{"compound": "Ga₂O₃ in the amorphous state", "system": "H atom (of a hydroxyl; nearest O at 0.986 and 1.86 Å; its O has Ga at 1.87 Å (which has 4 O), Ga at 1.96 Å (5 O)) at interstitial H (charge -1; as a hydroxyl; nearest metals Ga at 2.5 Å, Ga at 2.5 Å, Ga at 2.7 Å, Ga at 2.9 Å and Ga at 3.1 Å)", "method": "HSE06 on r²SCAN geometries", "remark": "such values missed their lab check, which had only other elements; a learned potential made the glass; metals trap two of the electrons", "²H QCC (C_Q) [MHz]": 0.227, "quadrupole asymmetry parameter η": 0.11}
{"compound": "the reaction Mo(CH3NCH2)* → Mo* + CH3NCH2* on Si-terminated Mo3Si(110) precovered with 17.7 Si per nm²", "system": "1.35 nm² cell", "method": "r²SCAN+rVV10//rev-vdW-DF2", "remark": "this method puts whole depositions too far uphill; the surface itself rearranges; an adsorbed state may be short-lived; the search may have missed a lower arrangement of the layer", "reaction energy for separately adsorbed reactants and products [eV]": -0.20}
{"compound": "Mo", "space_group": "Im-3m", "system": "randomly placed Ru atoms on Mo sites, 6.0 per 100 lattice sites, atoms at rest, averaged over directions", "method": "r²SCAN + Kubo-Greenwood on PBEsol geometries", "ρ0 [μΩ·cm]": 14.1, "specific residual resistivity of the defects ρ0/c [μΩ cm per % of sites]": 2.4}
{"compound": "reaction Ni(tmeda)Cl2* → NiCl2* + tmeda* on Al/Ni-terminated NiAl(110) precovered with 11.0 H per nm²", "system": "1.64 nm² cell, tmeda: tetramethylethylenediamine", "method": "harmonic transition-state theory on rev-vdW-DF2", "remark": "this method missed its lab check on clean surfaces' barriers; only an estimate, as no saddle converged; may be too fast, as any rise to the separated fragments isn't counted", "log10 of the forward rate coefficient in s⁻¹ at 200 °C": 6.0, "log10 of the forward rate coefficient in s⁻¹ at 300 °C": 7.2, "log10 of the forward rate coefficient in s⁻¹ at 400 °C": 8.1}